| formula | space group | case | functional | remark | result |
|---|---|---|---|---|---|
| β-InSe | #194 | Al atom occupying a Se lattice site (AlSe), 1 in 16 | r²SCAN+rVV10 | doubtful: the moment doesn't fit the electron count, so bands are partly filled on this k-mesh | net spin moment of the cell 0.778 μB; largest spin moment on one atom 0.161 μB |
| ordered Mg0.5Cd0.5Se | #115 | Sb atom occupying a Se lattice site (SbSe), 1 in 16 | r²SCAN | - | net spin moment of the cell 1 μB; largest spin moment on one atom 0.342 μB |
| BaAuSb | #194 | Y atom occupying a Ba lattice site (YBa), 1 in 8 | GGA-PBEsol | doubtful | net spin moment of the cell 0.326 μB; largest spin moment on one atom 0.058 μB |
| BeO | P42/mnm | As substituting for O, 1 in 16 | r²SCAN | - | net spin moment of the cell 1 μB; largest spin moment on one atom 0.262 μB |
| VAu7Cu8 | I4/mmm | middle pair | HISS | doubtful | net spin moment of the cell 5.95 μB |
| defect chalcopyrite CoGa2S4 | - | In atom occupying a Co lattice site (InCo), 20% In | GGA-PBEsol | - | net spin moment of the cell 11 μB; largest spin moment on one atom 2.000 μB |
| ordered AlAs0.2Sb0.8 | #82 | neutral H interstitial (H_{i}), 40-atom cell | r²SCAN | - | net spin moment of the cell 1 μB; largest spin moment on one atom 0.092 μB |
| SiBiTe3 | - | neutral antisite Si on the Bi sublattice (SiBi) in a sheet, 30-atom cell | LDA | doubtful | net spin moment of the cell 0.498 μB; largest spin moment on one atom 0.112 μB |